| compound | system | functional | remark | Ga 1s binding energy shift in the initial-state approximation, relative to the Ga mean in the pristine film [eV] | defect-induced initial-state shift in the Ga 1s binding energy of the same atom [eV] |
|---|---|---|---|---|---|
| amorphous InGaZnO4 | Ga atom (with a share of the trapped electrons; neighbours O at 1.87, 1.92 and 1.96 Å; nearest metal Zn at 2.35 Å; 2.56 Å from the defect) at interstitial H (charge -1; as a hydroxyl; nearest metals Zn at 2.3 Å, Zn at 2.5 Å, Ga at 2.6 Å, Zn at 2.6 Å and Ga at 2.7 Å) | DFT (r2SCAN) | not checked against measurements; a learned potential made the glass; metals trap two of the electrons, and in HSE06 such forms are almost never as stable as charge +1; without the cell's charged background, about 0.2 eV higher per unit of positive charge; with the core hole its sign may differ | -0.11 | 0.33 |